DFT results

ordered Ge0.25Si0.75O2 (No. 154) was studied in HSE06, where its calculated band gap Eg equals 7.0 eV.